| Crystal | Symmetry | Functional | Result |
|---|---|---|---|
| Y4SnTe4 | C2/m | r²SCAN+rVV10 | nearest neighbours (Y–Sn) 3.04 Å; nearest neighbours (Y–Te) 3.05 Å |
| monoclinic UH₂Br₂ | C2/m, no. 12 | r²SCAN+rVV10 | nearest neighbours (U–H) 2.19 Å; nearest neighbours (H–Br) 2.59 Å |
| hexagonal Hf₅In | P6̄2m, no. 189 | r²SCAN | nearest neighbours (Hf–Hf) 3.11 Å; nearest neighbours (Hf–In) 3.11 Å |
| Rh2Ge3 | C2/m | r²SCAN | nearest neighbours (Rh–Ge) 2.44 Å |
| monoclinic C₁₅H₁₄N₂O₄ | C2/c, no. 15 | r²SCAN+rVV10 | nearest neighbours (C–H) 1.08 Å; nearest neighbours (C–O) 1.22 Å; nearest neighbours (C–N) 1.33 Å; nearest neighbours (C–C) 1.39 Å |
| monoclinic Cs₆Au₃ClF₂ | C2/m, no. 12 | r²SCAN+rVV10 | nearest neighbours (Au–Au) 2.91 Å; nearest neighbours (Cs–F) 2.95 Å; nearest neighbours (Cs–Cl) 3.31 Å; nearest neighbours (Cs–Au) 3.40 Å |
| orthorhombic Sr₂Pa(SH)S₄ | Cmc2₁, no. 36 | r²SCAN | nearest neighbours (H–S) 1.35 Å; nearest neighbours (Pa–S) 2.46 Å; nearest neighbours (Sr–S) 2.99 Å |
| rhombohedral La₂Ni₃Ru | R3̄m, no. 166 | r²SCAN | nearest neighbours (Ni–Ni) 2.57 Å; nearest neighbours (Ni–Ru) 2.65 Å; nearest neighbours (La–Ru) 3.02 Å |
| YNi3Sn2 | P-62m | r²SCAN | nearest neighbours (Ni–Sn) 2.47 Å; nearest neighbours (Y–Ni) 3.00 Å |
| orthorhombic TaW₂Mo | Immm, no. 71 | r²SCAN | nearest neighbours (W–Mo) 2.74 Å; nearest neighbours (Ta–Mo) 2.76 Å |
| hexagonal Y₃Zr₃NiTe₂ | P6̄2m, no. 189 | r²SCAN | nearest neighbours (Zr–Ni) 2.66 Å; nearest neighbours (Y–Te) 3.14 Å |
| orthorhombic RbAgH₂Br₄ | I222, no. 23 | r²SCAN+rVV10 | nearest neighbours (H–Br) 1.71 Å; nearest neighbours (Ag–Br) 2.72 Å; nearest neighbours (Rb–Br) 3.44 Å |
| tetragonal MnNi₂Ga₃ | P4/mmm, no. 123 | r²SCAN | nearest neighbours (Ni–Ga) 2.48 Å; nearest neighbours (Mn–Ga) 2.67 Å |
| tetragonal SrNi₂Ga₂ | I4/mmm, no. 139 | r²SCAN | nearest neighbours (Ni–Ga) 2.36 Å; nearest neighbours (Sr–Ga) 3.30 Å |
| Fr2TeCl4 | I4/mmm | r²SCAN+rVV10 | nearest neighbours (Te–Cl) 2.62 Å; nearest neighbours (Fr–Cl) 3.59 Å |
| Ba2La3Ti3NbO15 | P3c1 | r²SCAN | nearest neighbours (Ti–O) 1.81 Å; nearest neighbours (Nb–O) 1.86 Å; nearest neighbours (La–O) 2.44 Å; nearest neighbours (Ba–O) 2.70 Å |
| La8MgGa2 | Immm | r²SCAN | nearest neighbours (La–La) 2.95 Å; nearest neighbours (La–Ga) 3.25 Å; nearest neighbours (La–Mg) 3.48 Å |
| orthorhombic Rb₇Au₅H₂ | Immm, no. 71 | r²SCAN | nearest neighbours (Au–H) 1.64 Å; nearest neighbours (Rb–H) 2.81 Å; nearest neighbours (Rb–Au) 3.49 Å |
| La3Rh4Ga2Si2 | Immm | r²SCAN | nearest neighbours (Rh–Si) 2.40 Å; nearest neighbours (Rh–Ga) 2.54 Å; nearest neighbours (La–Rh) 3.09 Å; nearest neighbours (La–Ga) 3.21 Å |
| tetragonal LaMg₂Rh₂ | I4/mmm, no. 139 | r²SCAN | nearest neighbours (Rh–Rh) 2.54 Å; nearest neighbours (Mg–Rh) 2.68 Å; nearest neighbours (La–Rh) 3.20 Å |
| tetragonal ScZr₂Ni₉ | P4/mmm, no. 123 | r²SCAN | nearest neighbours (Ni–Ni) 2.60 Å; nearest neighbours (Sc–Ni) 2.60 Å; nearest neighbours (Zr–Ni) 2.60 Å |
| tetragonal Rb₄Mg₃Br₁₀ | I4/mmm, no. 139 | r²SCAN+rVV10 | nearest neighbours (Mg–Br) 2.61 Å; nearest neighbours (Rb–Br) 3.38 Å |
| monoclinic Li₃CoFeO₅ | C2/m, no. 12 | r²SCAN+U | nearest neighbours (Fe–O) 1.85 Å; nearest neighbours (Co–O) 1.91 Å; nearest neighbours (Li–O) 1.95 Å |
| trigonal Y₂PdGa₆ | P3̄m1, no. 164 | r²SCAN | nearest neighbours (Pd–Ga) 2.57 Å; nearest neighbours (Y–Ga) 3.08 Å |
| orthorhombic Ag₅BiSe₄ | Immm, no. 71 | r²SCAN | nearest neighbours (Ag–Se) 2.68 Å; nearest neighbours (Bi–Se) 2.96 Å |
| Ba4CePu3O12 | Im-3m | r²SCAN | nearest neighbours (Pu–O) 2.18 Å; nearest neighbours (Ce–O) 2.22 Å; nearest neighbours (Ba–O) 3.11 Å |
| tetragonal Mn₃Pd₁₂Si | P4/mmm, no. 123 | r²SCAN | nearest neighbours (Pd–Pd) 2.67 Å; nearest neighbours (Pd–Si) 2.67 Å; nearest neighbours (Mn–Pd) 2.75 Å |
| rhombohedral Ca₄Rh₉Ga₅ | R3̄m, no. 166 | r²SCAN | nearest neighbours (Rh–Ga) 2.48 Å; nearest neighbours (Ca–Rh) 3.05 Å; nearest neighbours (Ca–Ga) 3.21 Å |
| Mg2Ge3O8 | C2/m | r²SCAN | nearest neighbours (Ge–O) 1.85 Å; nearest neighbours (Mg–O) 1.97 Å |
| triclinic C₁₂H₃₂O₂₂Yb₂ | P1̄, no. 2 | r²SCAN+rVV10 | nearest neighbours (H–O) 0.97 Å; nearest neighbours (H–C) 1.09 Å; nearest neighbours (C–O) 1.25 Å; nearest neighbours (Yb–O) 2.26 Å |
| orthorhombic Rb₂RhI₂Br₄ | Fmmm, no. 69 | r²SCAN+rVV10 | nearest neighbours (Rh–Br) 2.48 Å; nearest neighbours (Rh–I) 2.65 Å; nearest neighbours (Rb–Br) 3.60 Å |
| Fe14RhIr | P4/mmm | r²SCAN | nearest neighbours (Fe–Fe) 2.49 Å; nearest neighbours (Fe–Ir) 2.53 Å; nearest neighbours (Fe–Rh) 2.53 Å |